Computed values

| compound | case | theory | remark | binding energy of H relative to interstitial H at 6.9 Å into the amorphous InGaZn4O7, positive for bound, E_F at the a-InGaZn4O7 VBM [eV] | energy to release H to an interstitial site 6.9 Å into amorphous InGaZn4O7, Fermi level at mid-gap of amorphous InGaZn4O7 [eV] |
|---|---|---|---|---|---|
| Hf_Zn-H complex near the a-Al2O3/a-InGaZn4O7 interface | a-InGaZn4O7 side of interface 1, d = 2.3 Å | HSE06 | one site in one model; its depth differs with its charge; not checked against measurements | -0.72 | -0.72 |